Simulation summary

An In atom (bonded to 6 O; 3.07 Å from the defect) at an O vacancy holding two H (charge +2; as one H on metal and a hydroxyl; the missing O was bonded to 2 In and 2 Ga; nearest metals Ga at 1.8 Å, In at 2.0 Å, Ga at 2.4 Å, In at 2.6 Å and In at 3.7 Å) in a-InGaZnO<sub>4</sub> obtained at a quenching rate of 270 K ps⁻¹ was studied in HSE06 on r2SCAN geometries (remark: such values missed their lab check, which had only other elements; a learned potential made the glass), where its quadrupole coupling C_Q of ¹¹⁵In equals 250 MHz.